Computed values

the gas-phase abstraction Ir(acac)(CO)2 + O → Ir(CH3C(O)CHC(CH2)O)(CO)2 + OH, acac: acetylacetonate by r²SCAN-D4//ωB97X-D3(BJ) (remark: the same calculation in ωB97M-V missed its lab check on activation energies) → enthalpy change from the isolated reactants to the transition state of step 1 of 2 on the S = 1 surface at 298 K -23.4 kJ/mol
the gas-phase ligand exchange MoO2(acac)2 + BH3 → MoH(O)2(acac) + BH2OC(CH3)(CHC(CH3)(O)), acac: acetylacetonate by PW6B95-D3(BJ)//ωB97X-D3(BJ) (ωB97X-V for some structures) (remark: not checked against measurements) → H(TS) − ΣH(isolated starting reactants) at 298 K for step 1 of 2 on the singlet path -28.5 kJ/mol